When Ga2Se3 in R3m is calculated with r2SCAN+rVV10, the theoretical smallest direct bandgap minus fundamental bandgap of an isolated layer is 0.21 eV, the IP of the freestanding monolayer is 5.73 eV, the ΔE$_{vac}$ across an isolated layer is 1.27 eV, the theoretical E$_g$(monolayer) − E$_g$(bulk) is 0.22 eV and the isolated-layer net areal moment density m/A is 0 μB per nm².
We ran r2SCAN+rVV10 on Pb$_3$Bi$_2$Se$_6$ in R$\bar{3}$m and found that its theoretical smallest direct bandgap minus fundamental bandgap of an isolated layer is 0.03 eV, its IP of the freestanding monolayer is 5.83 eV, its ΔE$_{vac}$ across an isolated layer is 0.00 eV, its theoretical E$_g$(monolayer) − E$_g$(bulk) is 0.16 eV and its isolated-layer net areal moment density m/A is 0 μB per nm².
When NbVO$_5$ in Cmcm is calculated with r2SCAN+rVV10, the theoretical smallest direct bandgap minus fundamental bandgap of an isolated layer is 0.26 eV, the IP of the freestanding monolayer is 8.82 eV, the ΔE$_{vac}$ across an isolated layer is 0.00 eV, the theoretical E$_g$(monolayer) − E$_g$(bulk) is 0.06 eV and the isolated-layer net areal moment density m/A is 0 μB per nm².
We ran r2SCAN+rVV10 on Ge$_7$Sb$_2$Se$_{10}$ in Cm and found that its theoretical smallest direct bandgap minus fundamental bandgap of an isolated layer is 0.00 eV, its IP of the freestanding monolayer is 5.05 eV, its ΔE$_{vac}$ across an isolated layer is 0.30 eV, its theoretical E$_g$(monolayer) − E$_g$(bulk) is 0.08 eV and its isolated-layer net areal moment density m/A is 0 μB per nm².